amorphous SiO2 with 4.1 OH per nm², reaction O-H* + SiH3Cl → O-SiH3* + HCl (first ligand exchange), 1.45 nm² cell by r²SCAN+rVV10 (remark: this method missed its lab check on barriers; one patch of a glass that a learned potential made) => activation barrier (from the adsorbed state) 0.95 eV, transition-state energy (relative to the separated reactants) 0.40 eV, reverse barrier (from the adsorbed products) 0.95 eV, overall barrier (largest rise from any state to a later one, desorption included) 0.95 eV
RhSi in Pnma, bound Br–vacancy pair, with the vacancy on the Rh site,, Br with 6 Si and 1 Rh neighbors, incl. vacancy formation, μ_Br from HBr with H2 released, μ_Rh from pure Rh by r2SCAN meta-GGA (remark: not checked against measurements) => solution energy (without zero-point energy) 5.68 eV, solution energy (with zero-point energy) 5.69 eV
reaction CH3OH* + O* → CH3O* + OH* on Ru(10-15) precovered with 8.9 O per nm², supercell area of 1.35 nm² by r²SCAN+rVV10//rev-vdW-DF2 (remark: not checked against measurements; the layer rearranges into a higher form than its reference, and a lower one may exist; the search may have missed a lower arrangement of the layer) => reaction energy (each species adsorbed separately) -0.33 eV
reactant complex of the gas-phase abstraction Nb((CH3)3CN)(N(CH3)2)3 + CH3 → Nb((CH3)3CN)(CH3NCH2)(N(CH3)2)2 + CH4, S = 1/2 by r²SCAN-D4//ωB97X-D3(BJ) (remark: not checked against measurements) => enthalpy at 298 K relative to the separated reactants -7.5 kJ/mol